We ran ωB97X-D3(BJ) on the gas-phase reaction MoCp2 + Si(OH)2(OSiH3)2 → MoH(OSi(OH)(OSiH3)2)Cp2 (second reactant: a molecular model of a geminal silanol; surface modeled: silica) and found that its d(H–O) of the broken bond in the product is 2.45 Å, its Mayer bond order of the broken H-O bond in the product is 0.00, its length of the newly formed Mo–H bond in the product is 1.66 Å, its Mo–H Mayer bond order in the product (new bond) is 0.82, its length of the newly formed Mo–O bond in the product is 2.07 Å and its Mo–O Mayer bond order in the product (new bond) is 0.58.